Simulation summary

Formula, Symmetry, Case, Functional, Remark, Surface energy per unit area [J m-2]
SrZn2Al5, "Immm, No. 71", "(010) slab, thickness t = 18.3 Å", r2SCAN, -, 0.90
Sc2Cu2In, "P4/mbm, No. 127", "(101) slab, thickness t = 12.3 Å", MACE-MPA-0 (machine-learned potential), "doubtful: the cells may differ in a second way, such as a distortion that only some of them made, so their differences needn't come from the stated change", 1.27